{"compound": "gaseous GeMeI2", "system": "name: diiodo(methyl)germanium", "method": "ωB97X-D3(BJ)", "Ge-C distance [Å]": 1.960, "Ge-I distance (center to ligand) [Å]": 2.497, "C-Ge-I angle [degrees]": 108, "I-Ge-I angle [degrees]": 109}